r2SCAN+rVV10 predicts that polar orthorhombic (Pca21) Hf0.5Zr0.5O2 with Ba on 3.12% of the cation sites and compensating vacancies on 1.56% of the O sites ((001) film at +3% biaxial strain, one quasi-random Zr16Hf15BaO63 cell, single domain, axis 1 the long one and 3 along the polarization as counted from fluorite) has a frozen-ion piezoelectric stress coefficient e33 of 0.52 C/m2, an ion-relaxation contribution to e33 of -3.43 C/m2 and an unrelaxed-ion elastic constant C33 of 397 GPa. r2SCAN predicts that Rh substituting for Al at the coincidence interface of RhAl(110) with O-terminated α-quartz SiO2(0001) (one antisite atom per 1.25 nm², matched at 10:6 surface cells, rotated by 0°, SiO2 strained by 0.9% and -1.1%) (remark: not checked against measurements; an idealized interface, with no sites tried inside the SiO2; the partner has distorted) has a segregation energy at the most stable site, relative to a substitutional site in bulk RhAl (negative = favorable segregation) of 0.33 eV.